Calculated properties

r2SCAN predicts that the (11-20) surface of Al2NP in P3m1 (7.0 Å film) (remark: doubtful: it includes the strain energy of another functional's geometry) has a surface energy γ of 0.5 J/m².

PBEsol predicts that a (11-20) slab of ordered In0.5Ga0.5Sb (about 9 Å thick) has an EA of 3.9 eV.

mBJ gives Ga substituting for Si (GaSi) in rhombohedral ordered Sn0.25Si0.25Ge0.5 in R3m (1 in 7) a computed E_LUMO − E_HOMO of 0.000 eV.

PBEsol gives HfO2 in Pca21 a computed VBM–CBM gap of 4.3 eV. In experiments on HfO2 (phase not stated), the band gap is 5.5 eV (bulk).